Simulation summary

La6Ru3Ag [P21/m, no. 11]; r²SCAN; EFG tensor eigenvalue V_zz for Ag: -1.53 ×10²¹ V/m²; EFG asymmetry parameter η at the Ag site: 0.24